First-principles data

Q: What does DFT (PBEsol) give for N diffusion along the Σ13 (510)[001] symmetric tilt grain boundary in bcc Mo (remark: the same calculation in r2SCAN missed its lab check)?
A: The N interstitial migration barrier along [001] is 0.79 eV and the N interstitial migration barrier along [1-50] is 2.41 eV.